First-principles data

formula & symmetry & system & functional & remark & ²⁹Si isotropic hyperfine coupling constant [MHz] & ²⁹Si anisotropic hyperfine parameter b (with A∥ = a + 2b) [MHz] \\
\hline
Si-I & - & substitutional platinum dopant complexed with a substitutional sulfur dopant (PtSi–SSi), charge -1, spin 1/2, about Cs symmetry, nucleus: Si with 4 Si at 2.36 to 2.37 Å, 5.96 Å from the atom with the most spin, mean of 2 alike & HSE & this charge is never the stable one; the isotropic part lacks core polarization & -31.1 & -3.89 \\
4H-SiC & P63mc & As on Si's site next to Ti on Si's site, 4H polytype, charge 0, spin 1/2, on the hexagonal site of Si and the quasi-cubic site of Si, about Cs symmetry, nucleus: Si with 4 C at 1.84 to 1.91 Å, 3.0 Å from the atom with the most spin & DD-PBE0 on HSE06 geometries & the isotropic part lacks core polarization & -49.0 & -1.38 \\
zinc-blende SiGe & F-43m & Sn on Ge's site next to interstitial H, an ordered alloy, charge 0, spin 1/2, about C3v symmetry, nucleus: Si with 4 Ge at 2.40 to 2.41 Å and 1 H at 2.53 Å, 5.93 Å from the atom with the most spin, mean of 3 alike & HSE & this charge is never the stable one; sensitive to the k-mesh; the isotropic part lacks core polarization & -1.05 & -3.42 \\
β-Si$_3$N$_4$ & P6$_3$/m, no. 176 & carbon replacing silicon complexed with titanium replacing silicon (CSi–TiSi), charge +1, spin 1/2, about C1 symmetry, nucleus: Si with 4 N at 1.72 to 1.73 Å, 1.72 Å from the atom with the most spin, the lower in isotropic coupling's size of 2 such & DD-PBE0 on HSE06 geometries & the isotropic part lacks core polarization & 30.4 & 0.69 \\